[SevenNet-0 (machine-learned potential)] orthorhombic Sr4NiPtCu2P4 in Imm2, no. 44: incompressibility = 74 GPa
[DFT (PBEsol)] orthorhombic In2GaAlAs4 in Amm2, no. 38 (remark: doubtful: the gap is so narrow that the bands may be crossed or inverted): calculated lowest direct band-gap energy E_dir = 0.127 eV
[DFT (PBEsol)] tetragonal LuCuOTe in P4/nmm, no. 129: formation enthalpy = -1.78 eV/atom
[PET-OMat-S (machine-learned potential)] orthorhombic Ca2Mn4N2AsP in Amm2, no. 38 (remark: not the ground state): formation enthalpy = -0.76 eV/atom